formula & symmetry & case & method & remark & net spin on the atom (in its Voronoi cell) [electrons] \\
\hline
β-SiC & - & interstitial carbon (C$_{\mathrm{i}}$), 3C polytype, charge 0, spin 1, about D2d symmetry, nucleus: Si with 4 C at 1.87 to 1.89 Å, 7.33 Å from the atom with the most spin, mean of 8 alike & r2SCAN on HSE06 geometries & - & 0.002 \\
monoclinic HfO2 & P21/c & C on O's site next to F on O's site, charge 0, spin 1/2, on the O site with 4 Hf at a mean 2.20 Å and the O site with 3 Hf at a mean 2.08 Å, about C1 symmetry, nucleus: F with 3 Hf at 2.10 to 2.34 Å, part of the defect, 2.63 Å from the atom with the most spin & r2SCAN on HSE06 geometries & this charge is never the stable one & 0.001 \\
sinoite (Si$_2$N$_2$O) & - & iron on the silicon site (Fe$_{\mathrm{Si}}$), charge 0, spin 2, about C1 symmetry, nucleus: Si with 1 O at 1.62 Å and 3 N at 1.72 to 1.73 Å, 3.14 Å from the atom with the most spin & PBEsol on HSE06 geometries & - & 0.012 \\
Si & - & selenium–vacancy complex (Se$_{\mathrm{Si}}$–v$_{\mathrm{Si}}$), charge +1, spin 1/2, about Cs symmetry, nucleus: Si with 3 Si at 2.34 Å, with the most spin & PBEsol on HSE06 geometries & - & 0.382 \\
alpha-quartz SiO$_2$ & P3$_2$21 & fluorine–fluorine complex (F$_{\mathrm{O}}$–F$_{\mathrm{O}}$), charge -1, spin 1/2, about C1 symmetry, nucleus: Si with 3 O at 1.65 to 1.68 Å and 1 Si at 2.35 Å, 2.35 Å from the atom with the most spin & r2SCAN on HSE06 geometries & this charge is never the stable one & 0.236 \\
zinc-blende Si$_{0.5}$Ge$_{0.5}$ & - & boron–vacancy complex (B$_{\mathrm{Si}}$–v$_{\mathrm{Si}}$), an ordered alloy, charge -1, spin 1, about Cs symmetry, nucleus: Si with 4 Ge at 2.40 to 2.41 Å, 9.67 Å from the atom with the most spin, mean of 2 alike & PBEsol on HSE06 geometries & - & 0.018 \\
β-Si$_3$N$_4$ & - & tantalum on the silicon site (Ta$_{\mathrm{Si}}$), charge 0, spin 1/2, about Cs symmetry, nucleus: Ta with 5 N at 1.94 to 2.73 Å, part of the defect and with the most spin & PBEsol on HSE06 geometries & - & 0.550 \\
monoclinic ZrO$_2$ & P2$_1$/c & oxygen vacancy defect (v$_{\mathrm{O}}$), charge +1, spin 1/2, on the O site with 3 Zr at a mean 2.09 Å, about C1 symmetry, nucleus: Zr with 6 O at 2.04 to 2.26 Å, with the most spin & PBEsol on HSE06 geometries & - & 0.257 \\